Calculated properties

Calculations on Ni13Fe3 in P-6m2 (j: 0.1, double counting: fixed, bands: r2scan, kelvin: 600, wavelength: 5000) with r2SCAN+DMFT at 600 K with J = 0.1 eV and a fixed double counting yield a paramagnet's gap in DMFT's optics of 0.0 eV, a reflectance at 5000 nm by DMFT of 90 %, an absorption coefficient at 5000 nm by DMFT of 43.8 per μm, a weight of the conductivity under 0.5 eV by DMFT, as a share of the bands' of 78 %, a solar absorptance of a metal's flat surface by DMFT of 29.3 % and a daylight transmittance of a metal's 10 nm film by DMFT of 27 %.
With r2SCAN+DMFT at 600 K with a fixed double counting, we obtain for Co4Mn3Ge in I4/mmm (double counting: fixed, bands: r2scan, kelvin: 600, wavelength: 5000) a paramagnet's gap in DMFT's optics of 0.0 eV, a reflectance at 5000 nm by DMFT of 85 %, an absorption coefficient at 5000 nm by DMFT of 31.4 per μm, a weight of the conductivity under 0.5 eV by DMFT, as a share of the bands' of 70 %, a solar absorptance of a flat surface by DMFT of 33 % and a daylight transmittance of a metal's 10 nm film by DMFT of 20 %.
Calculations on Mn4FeAl5 in C2/m (double counting: fixed, bands: r2scan, kelvin: 600, wavelength: 5000) with r2SCAN+DMFT at 600 K with a fixed double counting yield a paramagnet's gap in DMFT's optics of 0.0 eV, a reflectance at 5000 nm by DMFT of 83 %, an absorption coefficient at 5000 nm by DMFT of 26.0 per μm, a weight of the conductivity under 0.5 eV by DMFT, as a share of the bands' of 40 %, a solar absorptance of a flat surface by DMFT of 44.1 % and a daylight transmittance of a metal's 10 nm film by DMFT of 30 %.
With r2SCAN+DMFT at 600 K with a fixed double counting, we obtain for Fe6Ga2Al in P-3m1 (double counting: fixed, bands: r2scan, kelvin: 600, wavelength: 5000) a paramagnet's gap in DMFT's optics of 0.0 eV, a reflectance at 5000 nm by DMFT of 82 %, an absorption coefficient at 5000 nm by DMFT of 25.8 per μm, a weight of the conductivity under 0.5 eV by DMFT, as a share of the bands' of 94 %, a solar absorptance of a flat surface by DMFT of 41.8 % and a daylight transmittance of a metal's 10 nm film by DMFT of 26 %.